Simulation summary

Formula & Case & Functional & Remark & Molybdenum 3d5/2 electron binding energy below the Fermi level after calibration against a single experimental peak [eV] & ΔEB(Mo 3d5/2) relative to the substrate line [eV] \\
\hline
Mo(110) (clean surface) & surface Mo atom (bonded to 10 Mo, and to 2 C of the adsorbate; 0.1 Å above the adsorbate-free surface's top heavy atom) beside intact adsorbed PhSH, θ = 0.89 nm⁻² & RPBE ΔSCF on r2SCAN+rVV10 geometries & its lab check passed, but had no case like this; at best metastable, as a reacted form is lower & 227.74 & -0.15 \\